Simulation summary

clean (111) surface of aluminum, F atom (in F4W; bonded to W, and to Al of the surface; one of 3 alike) of the adsorbed product of the step WF5* → WF4* + F* (earlier: WF6 dissociates at its bond to F), coverage 0.91 × 10¹⁴ cm⁻²
functional: PBEsol ΔSCF on r2SCAN+rVV10 geometries
remark: not checked against measurements; not fully relaxed in its magnetic state; may be in another magnetic state; the product may have lower forms
ΔBE(F 1s) vs. F bonded to W in WF6(g) (adsorbate-free surface work function Φ added): -3.62 eV

O2 adsorbed on bare Cu(110), coverage 0.93 per nm², intact
functional: r2SCAN+rVV10
remark: at best metastable, as a reacted form is lower in r2SCAN+rVV10
min. d(O–Cu), adsorbate O to surface Cu: 1.94 Å
largest O-O bond length change, adsorbed minus free molecule: 0.334 Å

O_i near the SiO2/Al0.25Ga0.75N interface, both polar faces of Al0.25Ga0.75N, 5.1 Å into the Al0.25Ga0.75N from interface 2, the N face, (000-1), of Al0.25Ga0.75N against SiO2, bonded to 2 Al + 2 Ga at charge +2, bonded to 3 Al at charge -2
functional: r2SCAN
remark: one site in one model; a metastable level in HSE06; not converged with the cell's size; the same calculation in HSE06 missed its lab check
E(-1/-2) − E_V, with E_V of Al0.25Ga0.75N: 1.67 eV

bulk ZnTe (F-43m) in which 1.56% of the tellurium sites are occupied by antimony (impurity density 2.8×10²⁰ cm⁻³), non-SOC calculation, ordered array of charge-neutral dopants, undoped r2SCAN+rVV10 cell parameters
functional: TASK on r2SCAN geometries
remark: not checked against measurements; its carriers are neither clearly free nor bound; the valence band edge is ill-defined
shift of the lowest VBM sublevel (doped − undoped): -0.246 eV
share of the valence-band-edge spectral weight in the lowest split level: 21 %
doping-induced shift of the second-lowest sublevel of the split valence band edge: 0.123 eV
spectral weight of the second-lowest VBM-derived level: 78 %